First-principles data

Task: estimate the r2SCAN+rVV10 result for a (101) slab of SbAsS$_{3}$ (Pnma).
Answer: E$_{surf}$ 0.25 J m-2

Q: What does r2SCAN+U give for a (210) slab of gamma-nickel orthosilicate (remark: may be polar)?
A: The E$_{surf}$ is 1.86 J m-2.